Calculated properties

## Ru(CO)3(ads) → Ru(CO)2(ads) + CO(ads) on Ru(10-11)
RPBE//rev-vdW-DF2 results
remark: a ligand is bound by another atom than usual; the barrier may be too low, as DFT didn't follow the whole path; an earlier saddle may be higher; the top lies below the separated reactants or products
reaction barrier measured from the adsorbed reactant: -0.14 eV

## the reaction Mo(N(CH3)2)4* → Mo(CH3NCH2)(N(CH3)2)3* + H* on Mo(110) precovered with 9.1 NH per nm², 1.75 nm² cell
r2SCAN+rVV10//rev-vdW-DF2 results
remark: the same calculation in rev-vdW-DF2 missed its lab check on clean surfaces' barriers; the layer rearranges into a higher form than its reference, and a lower one may exist
reaction barrier measured from the adsorbed reactant: 0.57 eV
TS energy vs. gas-phase reactant: -1.22 eV
ETS(covered) − ETS(clean), both relative to the gas phase: 2.75 eV

## loss of one H atom from adsorbed CH2CO to the Rh(111) surface, leaving CHCO* and H*
r2SCAN+rVV10//rev-vdW-DF2 results
remark: the same calculation in rev-vdW-DF2 missed its lab check; the slab's lower magnetic state isn't used
reaction barrier measured from the adsorbed reactant: 0.56 eV
TS energy vs. gas-phase reactant: -1.52 eV